Calculations on an interstitial hydrogen atom next to a carbon dopant on an oxygen site in alpha-Al2O3 (R-3c) (charge +3, C1 symmetry) with HSE06 at r²SCAN's lattice yield a bond length r(C–H) in the defect centre of 1.064 angstrom.
With r²SCAN+rVV10, we obtain for a C atom (in C12H15HfS; bonded to H, 2 C and Hf; one of 8 alike) of the adsorbed product of the step O-Hf(MeCp)2(OMe)* + H2S → O-Hf(MeCp)2(SH)* + MeOH (earlier: Hf(MeCp)2Me(OMe) binds at O-H and loses Me as CH4) on α-cristobalite SiO2(101) with 4.9 single silanols per nm² (coverage 0.61 per nm²) (remark: the product may have lower forms) a C-H bond distance of 1.08 angstrom, a shortest C-C bond distance of 1.41 angstrom, a maximum C–C bond length of 1.42 angstrom, a C-Hf bond distance of 2.46 angstrom and a vertical distance above the highest heavy atom of the adsorbate-free surface of 1.6 angstrom.
With r²SCAN+rVV10, we obtain for a C atom (bonded to 3 H and Al) of intact adsorbed AlMe2(OiPr) on surface-hydroxylated m-HfO2(-111) (2.3 OH_t and 2.3 OH_br per nm²) (coverage 0.76 per nm²) a C-H bond distance of 1.10 angstrom, a C-Al bond distance of 2.01 angstrom and a vertical distance above the highest heavy atom of the adsorbate-free surface of 2.6 angstrom.
With r²SCAN+rVV10, we obtain for a C atom (bonded to 2 H, C and Ga; one of 3 alike) of intact adsorbed GaEt3 on Mo(110), with half a layer of O in threefold hollows (2×1) (coverage 0.89 per nm²) (remark: at best metastable, as a reacted form is lower) a C-H bond distance of 1.10 angstrom, a d_C-C of 1.52 angstrom, a C-Ga bond distance of 1.99 angstrom and a vertical distance above the highest heavy atom of the adsorbate-free surface of 2.5 angstrom.